Computed values

At the ωB97M-V/SMD//B3LYP-D4 level, the first intermediate in the aqueous cleavage of the Si-Ge bond of SiH2F-GeH3 (a cluster model of SiGe) by HF2⁻ (3 further explicit waters, etchant at 1 mol/L, associative path; at this point: adduct) shows a WBI(Si–Ge_leaving) of 0.94, an IAO net charge q(Si) of the central atom of 1.00 e and an IAO charge on the leaving Ge of 0.14 e.